Computed values

the gas-phase reaction Al(N(CH3)2)2(CH3) → Al(N(CH3)2)2 + CH3 was studied in a collision-limit estimate on ωB97M-V//PBE0-D3(BJ) with Lindemann falloff (remark: not checked against measurements), where its log k upper limit (base 10, k in s⁻¹) at 300 °C and 100 Pa N$_2$ equals -15.5.
the first intermediate in the aqueous cleavage of the Si-O bond of SiF3-OSi(OH)3 (a cluster model of SiO2) by HF2⁻ with NH4⁺ (3 further explicit waters, etchant at 1 mol/L, its parts already together, associative path; at this point: adduct) was studied in B3LYP-D4/C-PCM, where its interatomic distance r(Si-O) for the bond to the departing group equals 1.645 Å.
Within r2SCAN+rVV10, SiO$_2$(0001) (α-quartz, 9.7 geminal silanols per nm² as prepared) after adsorption of HCl to a coverage of 4.2 per nm² (A = 1.44 nm² per surface cell) is found to have an E$_{VBM}$ − E$_{vac}$ of the slab of -8.37 eV and a conduction band edge position of the slab vs. vacuum of -2.63 eV.
gaseous CHI3 (name: triiodomethane) was studied in ωB97M-V without VV10//ωB97X-D3(BJ) (remark: not checked against measurements), where its rotationally averaged electronic polarisability in the static limit equals 17.1 Å³.